First-principles data

We ran r²SCAN with a full core hole on an O atom (neighbours Ga at 1.82 Å (which has 4 O), Zn at 1.99 Å (4 O), In at 2.10 Å (5 O)) in a-InGaZnO4 at a low density of 5.53 g/cm³ (quenched structure 2, no defects, broadening of 1 eV, energy axis shifted so the ZnO peak matches experiment) (remark: such values missed their lab check; a learned potential made the glass) and found that its O K-edge onset energy (σ = 0.25 Mb) is 531.57 eV, its center of mass of the O K-edge XAS spectrum between 528 and 548 eV is 538.59 eV, its O K-edge XAS peak position (1st of 4 peaks) is 534.0 eV, its O K-edge NEXAFS peak energy (2nd peak out of 4) is 536.3 eV, its O K-edge XAS peak energy E_peak (3rd of 4) is 539.3 eV and its photon energy of the 4th of 4 absorption maxima at the oxygen K edge is 545.7 eV.